DFT results

Crystal	Space group	Functional	Remark	Formation energy [eV/atom]
ordered Hf$_{0.5}$Zr$_{0.5}$SiS$_4$	P422	PET-MAD-S 1.6 (machine-learned potential)	-	-1.07
GaAl$_2$PAs$_2$	Imm2	SCAN	doubtful: it includes the strain energy of another functional's geometry	-0.55
ordered LaSc$_{0.5}$Al$_{0.5}$N$_2$	R3m	DFT (LDA)	doubtful: it includes the strain energy of another functional's geometry	-1.45
MnNiAs$_2$	P$\bar{3}$m1	SevenNet-l3i5 (machine-learned potential)	not the ground state	-0.27